HSE06 predicts that Rb4OsO4 [C2/m] has a theoretical energy gap of 2.12 eV. HSE06 predicts that C8H4BrNO3 [Pna21] has a theoretical energy gap of 3.58 eV.